Simulation summary

crystal  space group  method  cell volume per atom [Å^3/atom]
monoclinic ZrRu2O6  P21/c, no. 14  r²SCAN  11.3
triclinic MgNiGe3As4  P1, no. 1  r²SCAN+rVV10  19.9